First-principles data

Q: What does r2SCAN give for the orthorhombic Hf<sub>2</sub>CSi (100) surface in Imm2 (9.3 Å thick)?
A: The surface energy is 1.81 J/m².

Q: What does PET-OMat-S (machine-learned potential) give for a (101)-oriented surface of tetragonal PtS (platinous sulfide) in P4<sub>2</sub>/mmc (6.0 Å thick)?
A: The surface energy is 0.61 J/m².

Task: estimate the PBEsol result for the (001) surface of Mg in Fm-3m (20.3 Å film) (remark: doubtful: it includes the strain energy of another functional's geometry).
Answer: surface energy 0.77 J/m²
As measured, Mg (P63/mmc) has a mean surface energy of 0.79 J/m².

Task: estimate the SevenNet-l3i5 (machine-learned potential) result for the (110) surface of zinc-blende InSb in F-43m (4.6 Å film).
Answer: surface energy 0.26 J/m²

Task: estimate the revPBE result for the tetragonal LaB<sub>5</sub>P (110) surface in P4mm (11.9 Å thick) (remark: doubtful: it includes the strain energy of another functional's geometry).
Answer: surface energy 0.65 J/m²

Task: estimate the PBEsol result for the tetragonal ordered Hf<sub>0.5</sub>Zr<sub>0.5</sub>O<sub>2</sub> (110) surface in I4<sub>1</sub>/a (7.1 Å thick).
Answer: surface energy 1.14 J/m²

Task: estimate the PBE result for the hexagonal MoTiN<sub>2</sub> (11-20) surface in P6<sub>3</sub>/mmc (5.7 Å thick).
Answer: surface energy 2.18 J/m²

Q: What does RPBE give for a (11-20)-oriented surface of trigonal MgGeN<sub>2</sub> (magnesium germanium nitride) in P3m1 (9.6 Å thick) (remark: doubtful: it includes the strain energy of another functional's geometry)?
A: The surface energy is 0.95 J/m².

Q: What does PET-OMat-S+D3(BJ) (machine-learned potential) give for the CuPt-ordered Ga<sub>0.5</sub>Al<sub>0.5</sub>As (11-20) surface in R3m (8.0 Å thick)?
A: The surface energy is 0.88 J/m².

Task: estimate the PET-OMat-S (machine-learned potential) result for the tetragonal Co<sub>2</sub>SrAs<sub>2</sub> (101) surface in I4/mmm (3.7 Å thick).
Answer: surface energy 0.89 J/m²

Task: estimate the r2SCAN+SOC result for the cubic Sn<sub>2</sub>Au (111) surface in Fm-3m (15.4 Å thick) (remark: doubtful: it includes the strain energy of another functional's geometry).
Answer: surface energy 0.39 J/m²

Q: What does SevenNet-0 (machine-learned potential) give for the B2 MnNi (110) surface in Pm-3m (16.3 Å thick)?
A: The surface energy is 1.45 J/m².

Q: What does PBEsol give for the (010) surface of In4AlP3Sb2 in Cm (6.4 Å film)?
A: The surface energy is 0.60 J/m².

Q: What does SevenNet-l3i5 (machine-learned potential) give for the tetragonal Au<sub>2</sub>Mn (001) surface in I4/mmm (8.6 Å thick)?
A: The surface energy is 1.09 J/m².

Task: estimate the vdW-DF2 result for a (11-20)-oriented surface of rhombohedral ZnGeN<sub>2</sub> (zinc germanium dinitride) in R3m (8.1 Å thick) (remark: doubtful: it includes the strain energy of another functional's geometry).
Answer: surface energy 1.18 J/m²

Q: What does PW91 give for a (11-20)-oriented surface of InN (indium mononitride) (9.0 Å thick) (remark: doubtful: it includes the strain energy of another functional's geometry)?
A: The surface energy is 1.28 J/m².